Computed values

an isolated pair of neutral N and Si atoms, lowest electronic state found, spin-unrestricted; scalar-relativistic r2SCAN (remark: the basis may hold a barely bound electron too tightly); ⟨S²⟩ at 0.15 Å 0.75
isolated neutral W–Tl diatomic system, spin treatment: unrestricted, state: lowest found; scalar-relativistic r2SCAN; ⟨S²⟩ at 1.6 Å 3.98; ⟨S²⟩ at 1.8 Å 3.96; ⟨S²⟩ at 2 Å 8.91; ⟨S²⟩ at 2.2 Å 9.01; ⟨S²⟩ at 2.4 Å 8.79; ⟨S²⟩ at 2.6 Å 8.78
isolated neutral O–Zn diatomic system, spin treatment: unrestricted, state: lowest found; scalar-relativistic r2SCAN; ⟨S²⟩ at 0.9 Å 0.00; ⟨S²⟩ at 1 Å 0.00; ⟨S²⟩ at 1.1 Å 0.00; ⟨S²⟩ at 1.2 Å 0.00; ⟨S²⟩ at 1.3 Å 0.00; ⟨S²⟩ at 1.4 Å 0.00
an isolated pair of neutral Co and Nb atoms, lowest electronic state found, spin-unrestricted; scalar-relativistic r2SCAN; ⟨S²⟩ at 0.25 Å 0.00; ⟨S²⟩ at 0.3 Å 0.00; ⟨S²⟩ at 0.35 Å 0.00; ⟨S²⟩ at 0.4 Å 0.00; ⟨S²⟩ at 0.45 Å 0.00; ⟨S²⟩ at 0.5 Å 0.00
an isolated pair of neutral Mg and Ar atoms, lowest electronic state found, spin-unrestricted; scalar-relativistic r2SCAN; ⟨S²⟩ at 2.6 Å 0.00; ⟨S²⟩ at 2.8 Å 0.00; ⟨S²⟩ at 3 Å 0.00; ⟨S²⟩ at 3.25 Å 0.00; ⟨S²⟩ at 3.5 Å 0.00; ⟨S²⟩ at 3.75 Å 0.00
isolated neutral Al–Cs diatomic system, spin treatment: unrestricted, state: lowest found; scalar-relativistic r2SCAN; ⟨S²⟩ at 2 Å 2.05; ⟨S²⟩ at 2.2 Å 2.05; ⟨S²⟩ at 2.4 Å 2.04; ⟨S²⟩ at 2.6 Å 2.03; ⟨S²⟩ at 2.8 Å 2.02
isolated neutral Kr–Pb diatomic system, spin treatment: unrestricted, state: lowest found; scalar-relativistic r2SCAN; ⟨S²⟩ at 0.35 Å 2.01; ⟨S²⟩ at 0.4 Å 2.01; ⟨S²⟩ at 0.45 Å 6.01; ⟨S²⟩ at 0.5 Å 6.01; ⟨S²⟩ at 0.6 Å 6.01; ⟨S²⟩ at 0.7 Å 2.03
isolated neutral Fe–Ba diatomic system, spin treatment: unrestricted, state: lowest found; scalar-relativistic r2SCAN; ⟨S²⟩ at 0.7 Å 0.00; ⟨S²⟩ at 0.8 Å 0.00; ⟨S²⟩ at 0.9 Å 0.00; ⟨S²⟩ at 1 Å 0.00; ⟨S²⟩ at 1.1 Å 0.00; ⟨S²⟩ at 1.2 Å 0.00